Calculated properties

crystal; symmetry; functional; formation energy [eV per atom]
RhAg2I6; R-3; r2SCAN+D3(BJ); -0.5
In3MgCa3Sr; R3m; PET-OMat-S (machine-learned potential); -0.4